DFT results

Calculations on the ligand-exchange pathway from SiF₄ + GeH₄ to SiHF₃ + GeH₃F in the gas phase with transition-state theory with Eckart tunneling on r2SCAN-D4//ωB97X-D3(BJ) (remark: not checked against measurements) yield a log₁₀ of the rate coefficient in cm³ molecule⁻¹ s⁻¹ at 100 °C in the high-pressure limit of -38.6, a log₁₀ of the rate coefficient in cm³ molecule⁻¹ s⁻¹ at 200 °C in the high-pressure limit of -33.0, a log₁₀ of the rate coefficient in cm³ molecule⁻¹ s⁻¹ at 300 °C in the high-pressure limit of -29.3 and a log₁₀ of the rate coefficient in cm³ molecule⁻¹ s⁻¹ at 400 °C in the high-pressure limit of -26.7.

With transition-state theory with Eckart tunneling on ωB97M-V//ωB97X-D3(BJ), we obtain for the gas-phase reaction SiCl₃I + HI → SiCl₂I₂ + HCl (remark: this method missed its lab check on rates) a log₁₀ of the rate coefficient in cm³ molecule⁻¹ s⁻¹ at 100 °C in the high-pressure limit of -38.9, a log₁₀ of the rate coefficient in cm³ molecule⁻¹ s⁻¹ at 200 °C in the high-pressure limit of -33.4, a log₁₀ of the rate coefficient in cm³ molecule⁻¹ s⁻¹ at 300 °C in the high-pressure limit of -29.9 and a log₁₀ of the rate coefficient in cm³ molecule⁻¹ s⁻¹ at 400 °C in the high-pressure limit of -27.3.